HfWAlC [P-6m2] was studied in PET-OMat-S (machine-learned potential), where its average volume per atom equals 14.8 Å^3/atom. ordered SnSr0.5Ca0.5Hf2O6 [#139] was studied in MACE-MPA-0 (machine-learned potential), where its average volume per atom equals 14.3 Å^3/atom. ordered Ge0.75Si0.25O2 [#25] was studied in r2SCAN+rVV10, where its average volume per atom equals 9.0 Å^3/atom. Within GFN1-xTB (tight binding), CuPt-ordered InAlP2 [R3m] is found to have an average volume per atom of 23.8 Å^3/atom. Na12In2CuAgO8 [Amm2] was studied in DFT-PBE, where its average volume per atom equals 18.6 Å^3/atom. SnGeSSe [Pmc21] (+1.5% uniaxial strain along [001]) was studied in DFT (LDA), where its average volume per atom equals 22.5 Å^3/atom. Within PET-MAD-S 1.6 (machine-learned potential), Al2GaN3 [#186] is found to have an average volume per atom of 10.7 Å^3/atom. Sc2GaAlSe6 [R3] was studied in DFT-PBE, where its average volume per atom equals 23.8 Å^3/atom.